First-principles data

## platinum (Fm-3m), Ge substituting for Pt at the unstable stacking fault for 1/6[11-2] slip on (111)
r2SCAN results
Bader charge of Ge at the site nearest the fault plane: 0.81 e
distance between germanium and its closest atom, for Ge on the site nearest the fault plane: 2.7 angstrom
net atomic charge of Ge from Bader analysis, far from the fault: 0.83 e
Ge nearest-neighbour distance far from the fault plane: 2.75 angstrom
relaxation volume far from the fault: -0.7 Å³

## Si0.5Ge0.5(100)-2×1 with 1 ML of H (one on every dimer atom), surface Ge atom (bonded to H and 2 Ge, and to C of the adsorbate; 0.1 Å above the adsorbate-free surface's top heavy atom) beside reacted CF2 (inserted into a surface Ge-Si bond), adsorbed at a surface density of 0.82 × 10¹⁴ per cm²
r²SCAN on r²SCAN+rVV10 geometries results
remark: one random arrangement of the alloy; other products may be lower
Bader charge on Ge in the ground state: 0.64 e
final-state Bader charge of Ge, including the core-hole charge: 0.41 e

## bare Ge(111), with adatoms and rest atoms (2×2), surface Ge atom (bonded to 4 Ge; 1.4 Å below the surface's top heavy atom; one of 9 alike)
r²SCAN on r²SCAN+rVV10 geometries results
remark: the real surface's full reconstruction is left out
Bader charge on Ge in the ground state: -0.06 e
final-state Bader charge of Ge, including the core-hole charge: -0.39 e

## bare rutile GeO2(110), surface Ge atom (bonded to 5 O; 1.5 Å below the surface's top heavy atom; one of 6 alike)
r²SCAN on r²SCAN+rVV10 geometries results
remark: less sure, as electrons probably drifted into a level that the hole pulls down
final-state Bader charge of Ge, including the core-hole charge: 2.71 e

## moly disilicide (I4/mmm), Ge_Si defect
r2SCAN results
Ge Bader charge: -0.20 e
atomic magnetic moment of germanium: 0.0 Bohr magnetons
Ω_rel: 2.5 Å³
d_min(Ge-Si): 2.61 angstrom
d_min(Ge-Mo): 2.63 angstrom

## GaP (F-43m), Ge on P's site at the coherent twin boundary on (111), a rotation twin, charge -1
r²SCAN (VASP) results
Bader charge of Ge at the site nearest the fault plane: -0.4 e
minimum Ge–Ga separation for the site nearest the fault plane: 2.371 angstrom
distance of the Ge atom from its nominal position when occupying the site nearest the fault plane: 0.01 angstrom
net atomic charge of Ge from Bader analysis, far from the fault: -0.4 e
distance from Ge to its nearest Ga neighbor in the bulk-like region far from the fault: 2.369 angstrom
distance of the Ge atom from its ideal site in the bulk-like region far from the fault: 0.00 angstrom

## gaseous germane (GeH4), Ge atom (bonded to 4 H), molecule in vacuo
r²SCAN on r²SCAN+rVV10 geometries results
Bader charge on Ge in the ground state: 1.25 e
final-state Bader charge of Ge, including the core-hole charge: 1.31 e

## tantalum monocarbide (Fm-3m), germanium hopping between interstitial positions
r2SCAN results
Q_Bader(Ge), lowest-energy state: -0.66 e
magnetic moment of Ge in the lowest-energy state: 0.0 Bohr magnetons
relaxation volume in the lowest-energy state: 22.2 Å³
closest Ge-C contact in the lowest-energy structure: 1.93 angstrom
closest Ge-Ta contact in the lowest-energy structure: 2.46 angstrom

## pristine ruthenium (0001) substrate, Ge atom (in ClGe; bonded to Cl, and to 3 Ru of the surface) of reacted GeCl4 (split into ClGe (on Ru) and 3 × Cl (on Ru)), adsorbed at a surface density of 0.99 × 10¹⁴ per cm²
r²SCAN on r²SCAN+rVV10 geometries results
remark: other products may be lower
Bader charge on Ge in the ground state: 0.59 e
final-state Bader charge of Ge, including the core-hole charge: 0.33 e
ΔN_Bader of the adsorbate (core-hole state minus ground state, overestimates charge transfer): 1.19

## GaN (F-43m), Ge on Ga's site at the intrinsic stacking fault on (111), charge +1
r2SCAN results
Bader charge of Ge at the site nearest the fault plane: 2.07 e
distance between germanium and its closest atom, for Ge on the site nearest the fault plane: 1.882 angstrom
net atomic charge of Ge from Bader analysis, far from the fault: 2.05 e
Ge nearest-neighbour distance far from the fault plane: 1.883 angstrom

## AlN (P63mc), Ge on N's site at the inversion domain boundary of the type IDB* on (10-10), charge -1
r2SCAN results
Bader charge of Ge at the site nearest the fault plane: -2.88 e
distance between germanium and its closest atom, for Ge on the site nearest the fault plane: 2.184 angstrom
net atomic charge of Ge from Bader analysis, far from the fault: -2.83 e
Ge nearest-neighbour distance far from the fault plane: 2.195 angstrom

## aluminium phosphide (F-43m), Ge_Al at the ISF on the (111) plane, charge state +1
r²SCAN (VASP) results
Bader charge of Ge at the site nearest the fault plane: 0.7 e
minimum Ge–P separation for the site nearest the fault plane: 2.353 angstrom
distance of the Ge atom from its nominal position when occupying the site nearest the fault plane: 0.01 angstrom
net atomic charge of Ge from Bader analysis, far from the fault: 0.7 e
distance from Ge to its nearest P neighbor in the bulk-like region far from the fault: 2.355 angstrom
distance of the Ge atom from its ideal site in the bulk-like region far from the fault: 0.00 angstrom

## titanium disilicide (Fddd), germanium hopping between interstitial positions, c > b > a
r2SCAN results
Q_Bader(Ge), lowest-energy state: -0.62 e
magnetic moment of Ge in the lowest-energy state: 0.0 Bohr magnetons
relaxation volume in the lowest-energy state: 20.3 Å³
closest Ge-Si contact in the lowest-energy structure: 2.55 angstrom
closest Ge-Ti contact in the lowest-energy structure: 2.58 angstrom

## carbon (Fd-3m), Ge_C at the ISF on the (111) plane, charge state 0
r²SCAN (VASP) results
Bader charge of Ge at the site nearest the fault plane: 1.6 e
minimum Ge–C separation for the site nearest the fault plane: 1.777 angstrom
distance of the Ge atom from its nominal position when occupying the site nearest the fault plane: 0.01 angstrom
net atomic charge of Ge from Bader analysis, far from the fault: 1.6 e
distance from Ge to its nearest C neighbor in the bulk-like region far from the fault: 1.768 angstrom
distance of the Ge atom from its ideal site in the bulk-like region far from the fault: 0.00 angstrom

## InAs (F-43m), Ge on As's site at the intrinsic stacking fault on (111), charge -1
r²SCAN (VASP) results
Bader charge of Ge at the site nearest the fault plane: -0.5 e
minimum Ge–In separation for the site nearest the fault plane: 2.589 angstrom
distance of the Ge atom from its nominal position when occupying the site nearest the fault plane: 0.00 angstrom
net atomic charge of Ge from Bader analysis, far from the fault: -0.5 e
distance from Ge to its nearest In neighbor in the bulk-like region far from the fault: 2.588 angstrom
distance of the Ge atom from its ideal site in the bulk-like region far from the fault: 0.00 angstrom

## pristine iridium (111) substrate, Ge atom (in GeH3; bonded to 3 H, and to Ir of the surface) of the adsorbed product of the step GeH4 → GeH3* + H*, adsorbed at a surface density of 0.98 × 10¹⁴ per cm²
r²SCAN on r²SCAN+rVV10 geometries results
remark: the product may have lower forms
Bader charge on Ge in the ground state: 1.10 e
final-state Bader charge of Ge, including the core-hole charge: 0.98 e
ΔN_Bader of the adsorbate (core-hole state minus ground state, overestimates charge transfer): 0.76

## monoclinic zirconium oxide, Ge_Zr-N_O associate, charge -1, on the O site with 4 Zr at 2.15 to 2.27 Å, atom: Ge with 3 O at 1.81 to 1.91 Å and 1 N at 1.87 Å, part of the defect
r2SCAN results
ground-state Bader charge of Ge: 2.29 e

## ruthenium monoaluminide (Pm-3m), Ge_Ru defect
r2SCAN results
Ge Bader charge: -0.86 e
atomic magnetic moment of germanium: 0.0 Bohr magnetons
Ω_rel: 3.2 Å³
d_min(Ge-Al): 2.73 angstrom
d_min(Ge-Ru): 2.89 angstrom

## bare Cu(111), Ge atom (in GeH3; bonded to 3 H, and to 3 Cu of the surface) of reacted GeH4 (split into GeH3 (on Cu) and H (on Cu)), coverage 1.14 per nm²
r²SCAN on r²SCAN+rVV10 geometries results
remark: other products may be lower
Bader charge on Ge in the ground state: 0.78 e
final-state Bader charge of Ge, including the core-hole charge: 0.68 e
ΔN_Bader of the adsorbate (core-hole state minus ground state, overestimates charge transfer): 0.80

## Al (Fm-3m), Ge on Al's site at the coherent twin boundary on (111)
r²SCAN (VASP) results
Bader charge of Ge at the site nearest the fault plane: -1.3 e
minimum Ge–Al separation for the site nearest the fault plane: 2.835 angstrom
distance of the Ge atom from its nominal position when occupying the site nearest the fault plane: 0.00 angstrom
net atomic charge of Ge from Bader analysis, far from the fault: -1.3 e
distance from Ge to its nearest Al neighbor in the bulk-like region far from the fault: 2.839 angstrom
distance of the Ge atom from its ideal site in the bulk-like region far from the fault: 0.00 angstrom

## indium(III) nitride (P63mc), germanium on an indium site at an I1-type (0001) stacking fault, charge state +1
r2SCAN results
Bader charge of Ge at the site nearest the fault plane: 2.01 e
distance between germanium and its closest atom, for Ge on the site nearest the fault plane: 1.914 angstrom
net atomic charge of Ge from Bader analysis, far from the fault: 2.02 e
Ge nearest-neighbour distance far from the fault plane: 1.913 angstrom

## Ge_i in amorphous Si3N4, charge state +2, averaged over the lowest-energy site in each cell
r2SCAN results
remark: a learned potential made the glass; the guest binds to a flaw of the glass in some cells
net Bader charge of Ge: 1.12 e
total spin magnetic moment: 0 Bohr magnetons

## boron monoarsenide (F-43m), Ge replacing As at the coherent twin interface with (111) twin plane, rotational twin, charge state -1
r²SCAN (VASP) results
Bader charge of Ge at the site nearest the fault plane: 0.4 e
minimum Ge–B separation for the site nearest the fault plane: 2.075 angstrom
distance of the Ge atom from its nominal position when occupying the site nearest the fault plane: 0.00 angstrom
net atomic charge of Ge from Bader analysis, far from the fault: 0.4 e
distance from Ge to its nearest B neighbor in the bulk-like region far from the fault: 2.074 angstrom
distance of the Ge atom from its ideal site in the bulk-like region far from the fault: 0.00 angstrom

## α-quartz SiO2 (P3221), Ge on Si's site next to interstitial O, charge 0, atom: Ge with 4 O at 1.73 to 1.77 Å, part of the defect
r2SCAN results
ground-state Bader charge of Ge: 2.54 e